First-principles data

At the DFT (r2SCAN) level, Ti4AuAlC2 in P-6m2 shows a plasma frequency of 3.27 eV, a Fermi-surface rms average of vF of 3.22 ×10⁵ m/s, a product of electrical resistivity ρ and carrier mean free path λ of 16.1 ×10⁻¹⁶ Ω m², a lowest plasma frequency ωp of 2.53 eV, a Drude plasma energy (maximum over directions) of 3.59 eV and a product of bulk resistivity and mean free path (ρ0λ) along the optimal axis of 13.7 ×10⁻¹⁶ Ω m². According to DFT (r2SCAN), orthorhombic Sc₂Cr₄Si₅ in Ibam has a plasma frequency of 1.50 eV, a Fermi-surface rms average of vF of 1.49 ×10⁵ m/s, a product of electrical resistivity ρ and carrier mean free path λ of 34.7 ×10⁻¹⁶ Ω m², a lowest plasma frequency ωp of 1.01 eV, a Drude plasma energy (maximum over directions) of 2.11 eV and a product of bulk resistivity and mean free path (ρ0λ) along the optimal axis of 18.3 ×10⁻¹⁶ Ω m². At the r²SCAN+rVV10 level, rock-salt gadolinium antimonide shows a plasma frequency of 1.92 eV, a Fermi-surface rms average of vF of 6.05 ×10⁵ m/s and a product of electrical resistivity ρ and carrier mean free path λ of 82.1 ×10⁻¹⁶ Ω m². According to DFT (r2SCAN), Sc2Ru5GaSi2 in P4/mbm has a plasma frequency of 3.47 eV, a Fermi-surface rms average of vF of 3.26 ×10⁵ m/s, a product of electrical resistivity ρ and carrier mean free path λ of 15.0 ×10⁻¹⁶ Ω m², a lowest plasma frequency ωp of 2.58 eV, a Drude plasma energy (maximum over directions) of 4.78 eV and a product of bulk resistivity and mean free path (ρ0λ) along the optimal axis of 8.84 ×10⁻¹⁶ Ω m². At the DFT (r2SCAN) level, orthorhombic Pd₅Zn₂P in Pbam shows a plasma frequency of 3.42 eV, a Fermi-surface rms average of vF of 4.47 ×10⁵ m/s, a product of electrical resistivity ρ and carrier mean free path λ of 20.3 ×10⁻¹⁶ Ω m², a lowest plasma frequency ωp of 2.73 eV, a Drude plasma energy (maximum over directions) of 4.03 eV and a product of bulk resistivity and mean free path (ρ0λ) along the optimal axis of 15.5 ×10⁻¹⁶ Ω m². According to r²SCAN+rVV10, AgCu2TeSe4 in I-42m has a plasma frequency of 2.01 eV, a Fermi-surface rms average of vF of 2.33 ×10⁵ m/s, a product of electrical resistivity ρ and carrier mean free path λ of 32.8 ×10⁻¹⁶ Ω m², a lowest plasma frequency ωp of 1.95 eV, a Drude plasma energy (maximum over directions) of 2.13 eV and a product of bulk resistivity and mean free path (ρ0λ) along the optimal axis of 32.7 ×10⁻¹⁶ Ω m². At the DFT (r2SCAN) level, orthorhombic MgAu₃Zn₂ in Cmmm shows a plasma frequency of 7.62 eV, a Fermi-surface rms average of vF of 12.5 ×10⁵ m/s, a product of electrical resistivity ρ and carrier mean free path λ of 11.0 ×10⁻¹⁶ Ω m², a lowest plasma frequency ωp of 7.36 eV, a Drude plasma energy (maximum over directions) of 8.07 eV and a product of bulk resistivity and mean free path (ρ0λ) along the optimal axis of 10.0 ×10⁻¹⁶ Ω m². At the DFT (r2SCAN) level, hexagonal Gd₂Mn₃Cu₉P₇ in P6̄ shows a plasma frequency of 1.09 eV, a Fermi-surface rms average of vF of 2.80 ×10⁵ m/s, a product of electrical resistivity ρ and carrier mean free path λ of 121 ×10⁻¹⁶ Ω m², a lowest plasma frequency ωp of 0.86 eV, a Drude plasma energy (maximum over directions) of 1.45 eV and a product of bulk resistivity and mean free path (ρ0λ) along the optimal axis of 69.7 ×10⁻¹⁶ Ω m². At the DFT (r2SCAN) level, orthorhombic Zr₂RhSi in Amm2 shows a plasma frequency of 3.78 eV, a Fermi-surface rms average of vF of 3.45 ×10⁵ m/s, a product of electrical resistivity ρ and carrier mean free path λ of 12.8 ×10⁻¹⁶ Ω m², a lowest plasma frequency ωp of 3.08 eV, a Drude plasma energy (maximum over directions) of 4.23 eV and a product of bulk resistivity and mean free path (ρ0λ) along the optimal axis of 10.4 ×10⁻¹⁶ Ω m². At the DFT (r2SCAN) level, monoclinic Sc₄MgO in C2/c shows a plasma frequency of 1.63 eV, a Fermi-surface rms average of vF of 1.52 ×10⁵ m/s, a product of electrical resistivity ρ and carrier mean free path λ of 31.0 ×10⁻¹⁶ Ω m², a lowest plasma frequency ωp of 1.37 eV, a Drude plasma energy (maximum over directions) of 1.91 eV and a product of bulk resistivity and mean free path (ρ0λ) along the optimal axis of 24.2 ×10⁻¹⁶ Ω m². At the DFT (r2SCAN) level, Th5Sc3 in P4/mmm shows a plasma frequency of 3.50 eV, a Fermi-surface rms average of vF of 3.37 ×10⁵ m/s, a product of electrical resistivity ρ and carrier mean free path λ of 15.1 ×10⁻¹⁶ Ω m², a lowest plasma frequency ωp of 2.86 eV, a Drude plasma energy (maximum over directions) of 3.78 eV and a product of bulk resistivity and mean free path (ρ0λ) along the optimal axis of 13.1 ×10⁻¹⁶ Ω m². According to DFT (r2SCAN), rhombohedral YMgAu₄Ga₂ in R3̄m has a plasma frequency of 5.94 eV, a Fermi-surface rms average of vF of 8.57 ×10⁵ m/s, a product of electrical resistivity ρ and carrier mean free path λ of 12.6 ×10⁻¹⁶ Ω m², a lowest plasma frequency ωp of 4.84 eV, a Drude plasma energy (maximum over directions) of 6.42 eV and a product of bulk resistivity and mean free path (ρ0λ) along the optimal axis of 11.2 ×10⁻¹⁶ Ω m². According to DFT (r2SCAN), trigonal BaYbZn₂Sn₂ in P3̄m1 has a plasma frequency of 2.88 eV, a Fermi-surface rms average of vF of 5.34 ×10⁵ m/s, a product of electrical resistivity ρ and carrier mean free path λ of 33.6 ×10⁻¹⁶ Ω m², a lowest plasma frequency ωp of 1.78 eV, a Drude plasma energy (maximum over directions) of 3.30 eV and a product of bulk resistivity and mean free path (ρ0λ) along the optimal axis of 26.3 ×10⁻¹⁶ Ω m². According to DFT (r2SCAN), trigonal ScPt₃Zn₂ in P3̄m1 has a plasma frequency of 5.38 eV, a Fermi-surface rms average of vF of 6.13 ×10⁵ m/s, a product of electrical resistivity ρ and carrier mean free path λ of 11.0 ×10⁻¹⁶ Ω m², a lowest plasma frequency ωp of 4.66 eV, a Drude plasma energy (maximum over directions) of 5.70 eV and a product of bulk resistivity and mean free path (ρ0λ) along the optimal axis of 9.97 ×10⁻¹⁶ Ω m². At the DFT (r2SCAN) level, orthorhombic TiWB in Fmmm shows a plasma frequency of 4.32 eV, a Fermi-surface rms average of vF of 3.83 ×10⁵ m/s, a product of electrical resistivity ρ and carrier mean free path λ of 10.7 ×10⁻¹⁶ Ω m², a lowest plasma frequency ωp of 3.33 eV, a Drude plasma energy (maximum over directions) of 5.40 eV and a product of bulk resistivity and mean free path (ρ0λ) along the optimal axis of 7.24 ×10⁻¹⁶ Ω m². According to DFT (r2SCAN), tetragonal Mg₂Ir₅GeB₂ in P4/mbm has a plasma frequency of 3.84 eV, a Fermi-surface rms average of vF of 7.79 ×10⁵ m/s, a product of electrical resistivity ρ and carrier mean free path λ of 27.4 ×10⁻¹⁶ Ω m², a lowest plasma frequency ωp of 3.12 eV, a Drude plasma energy (maximum over directions) of 4.98 eV and a product of bulk resistivity and mean free path (ρ0λ) along the optimal axis of 16.9 ×10⁻¹⁶ Ω m². At the DFT (r2SCAN) level, orthorhombic WFeB₂ in Amm2 shows a plasma frequency of 4.80 eV, a Fermi-surface rms average of vF of 4.47 ×10⁵ m/s, a product of electrical resistivity ρ and carrier mean free path λ of 10.2 ×10⁻¹⁶ Ω m², a lowest plasma frequency ωp of 4.37 eV, a Drude plasma energy (maximum over directions) of 5.18 eV and a product of bulk resistivity and mean free path (ρ0λ) along the optimal axis of 8.24 ×10⁻¹⁶ Ω m². At the r²SCAN+rVV10 level, cubic Cs₂CuAmCl₆ in Fm3̄m shows a plasma frequency of 0.93 eV, a Fermi-surface rms average of vF of 1.48 ×10⁵ m/s, a product of electrical resistivity ρ and carrier mean free path λ of 90.7 ×10⁻¹⁶ Ω m² and a spin polarisation of the current of 100 %. At the DFT (r2SCAN) level, Ti2PS in R3m shows a plasma frequency of 3.82 eV, a Fermi-surface rms average of vF of 3.50 ×10⁵ m/s, a product of electrical resistivity ρ and carrier mean free path λ of 12.1 ×10⁻¹⁶ Ω m², a lowest plasma frequency ωp of 3.68 eV, a Drude plasma energy (maximum over directions) of 4.10 eV and a product of bulk resistivity and mean free path (ρ0λ) along the optimal axis of 10.4 ×10⁻¹⁶ Ω m². According to DFT (r2SCAN), tetragonal Ni₅GaP in P4/mmm has a plasma frequency of 2.86 eV, a Fermi-surface rms average of vF of 5.03 ×10⁵ m/s, a product of electrical resistivity ρ and carrier mean free path λ of 32.0 ×10⁻¹⁶ Ω m², a lowest plasma frequency ωp of 2.66 eV, a Drude plasma energy (maximum over directions) of 3.20 eV and a product of bulk resistivity and mean free path (ρ0λ) along the optimal axis of 25.0 ×10⁻¹⁶ Ω m². According to DFT (r2SCAN), Y2Au2Sn3 in Cmcm has a plasma frequency of 2.95 eV, a Fermi-surface rms average of vF of 5.12 ×10⁵ m/s, a product of electrical resistivity ρ and carrier mean free path λ of 30.8 ×10⁻¹⁶ Ω m², a lowest plasma frequency ωp of 2.38 eV, a Drude plasma energy (maximum over directions) of 3.21 eV and a product of bulk resistivity and mean free path (ρ0λ) along the optimal axis of 25.9 ×10⁻¹⁶ Ω m². At the DFT (r2SCAN) level, Y4Ni4Ga in C2/m shows a plasma frequency of 3.25 eV, a Fermi-surface rms average of vF of 3.35 ×10⁵ m/s, a product of electrical resistivity ρ and carrier mean free path λ of 16.7 ×10⁻¹⁶ Ω m², a lowest plasma frequency ωp of 2.52 eV, a Drude plasma energy (maximum over directions) of 4.29 eV and a product of bulk resistivity and mean free path (ρ0λ) along the optimal axis of 10.3 ×10⁻¹⁶ Ω m². At the DFT (r2SCAN) level, orthorhombic NiPd₁₄Ag in Amm2 shows a plasma frequency of 4.77 eV, a Fermi-surface rms average of vF of 3.63 ×10⁵ m/s, a product of electrical resistivity ρ and carrier mean free path λ of 10.1 ×10⁻¹⁶ Ω m², a lowest plasma frequency ωp of 3.94 eV, a Drude plasma energy (maximum over directions) of 5.27 eV and a product of bulk resistivity and mean free path (ρ0λ) along the optimal axis of 8.41 ×10⁻¹⁶ Ω m². According to r²SCAN+rVV10, monoclinic Ba₃Zn₂Sb₄ in C2/m has a plasma frequency of 1.16 eV, a Fermi-surface rms average of vF of 4.07 ×10⁵ m/s, a product of electrical resistivity ρ and carrier mean free path λ of 157 ×10⁻¹⁶ Ω m², a lowest plasma frequency ωp of 0.27 eV, a Drude plasma energy (maximum over directions) of 1.47 eV and a product of bulk resistivity and mean free path (ρ0λ) along the optimal axis of 101 ×10⁻¹⁶ Ω m².